{"compound": "ordered Hg0.25Mg0.5Zn0.25S0.5Se0.5", "space_group": "Amm2", "method": "DFT-PBEsol", "lattice parameter along the a axis [Å]": 4.077, "lattice parameter b [Å]": 8.234, "lattice constant c [Å]": 11.45, "ρ_calc [g cm⁻³]": 4.635, "⟨d_NN⟩ [Å]": 2.440, "avg. distance from Zn to its 4 NNs [Å]": 2.428}
{"compound": "HfNbNO3", "space_group": "P21", "system": "(100) surface, 5.0 Å film", "method": "PBE0@PBE", "valence band maximum below the vacuum level [eV]": 8.21}
{"compound": "Ga2O3", "space_group": "R-3", "system": "(11-20) surface, 5.1 Å film", "method": "RPBE", "remark": "doubtful: it includes the strain energy of another functional's geometry", "specific surface energy [J/m^2]": 0.93}
{"compound": "(010) NiCoSi2 surface", "space_group": "Pmn21", "system": "5.2 Å slab", "method": "DFT-PBEsol", "remark": "doubtful: it includes the strain energy of another functional's geometry", "specific surface energy [J/m^2]": 2.83}